First-principles data

When scandium aluminate perovskite is calculated with HSE06, the magnetization M is 0.00 μB per atom.
When CdOs$_{2}$ZrSc$_{2}$ (space group P4/mmm) is calculated with r2SCAN, the magnetization M is 0.00 μB per atom.
When GeMoO4 (space group I41md) is calculated with r2SCAN+U, the magnetization M is 0.33 μB per atom.
When Mg$_{15}$GeSe$_{8}$S$_{8}$ (space group Fmm2) is calculated with r2SCANh, the magnetization M is 0.00 μB per atom.
When Ga$_{4}$Pd$_{7}$Sm$_{3}$ (space group C2/m) is calculated with r2SCAN (remark: 4f moments left out), the magnetization M is 0.00 μB per atom.
We ran r2SCAN+rVV10 on Pt$_{3}$Te$_{8}$ (space group R$\bar{3}$) and found that its magnetization M is 0.00 μB per atom.
When Ac2AsTe (space group Pmmn) is calculated with r2SCAN+rVV10, the magnetization M is 0.00 μB per atom.
We ran r2SCAN+D4 on thorium oxyselenide (ThOSe) (space group P4/nmm) and found that its magnetization M is 0.00 μB per atom.